Computed values

With rev-vdW-DF2, we obtain for PS2 (C2) (in the unit cell of AsS2) (remark: doubtful: it relaxed to a cell whose proportions differ from the given one's by over 8%) a calculated lowest direct band-gap energy E_dir of 1.610 eV. With LAK, we obtain for YAlGeO5 (Pbam) a calculated lowest direct band-gap energy E_dir of 5.045 eV. With HSE06, we obtain for ScGaNb2O8 (P-1) (+3% biaxial strain parallel to (010)) a calculated lowest direct band-gap energy E_dir of 4.583 eV. Calculations on CO2 (Pbcn) (P = 8 GPa) with B1WC yield a calculated lowest direct band-gap energy E_dir of 8.502 eV. With HSE06+D3, we obtain for C2H6Zn (P2_1/c) (P = 3 GPa) a calculated lowest direct band-gap energy E_dir of 5.543 eV. Calculations on Hf4ZrS5Se5 (P3m1) with HSE06+D3 yield a calculated lowest direct band-gap energy E_dir of 1.680 eV. With r2SCAN+D4, we obtain for LuAlH6 (R-3m) a calculated lowest direct band-gap energy E_dir of 3.242 eV. Calculations on KMgBiF6 (P312) (P = 3 GPa) with HSE06 yield a calculated lowest direct band-gap energy E_dir of 5.958 eV and a m_h* (harmonic average over directions) of 4.541 m_0.